Calculations on a Pd dopant on a Ti site in tetragonal SrTiO<sub>3</sub> (charge state -2, S = 1, approximately C<sub>i</sub> symmetry) with r2SCAN on HSE06 geometries (remark: some of the distortion may be the host's own) yield a net spin magnetization summed over all O sites of 0.52 electrons, a net spin magnetization summed over all Pd sites of 1.31 electrons, a net spin magnetization summed over all Sr sites of -0.01 electrons and a net spin magnetization summed over all Ti sites of 0.19 electrons.

With PBEsol on HSE06 geometries, we obtain for a Tc dopant on a Zr site in baddeleyite (ZrO<sub>2</sub>) (-3 charge state, S = 1, near-C1 symmetry) (remark: this charge is never the stable one; the ground state is unsure) a net spin magnetization summed over all O sites of 0.37 electrons, a net spin magnetization summed over all Tc sites of 1.67 electrons and a net spin magnetization summed over all Zr sites of -0.04 electrons.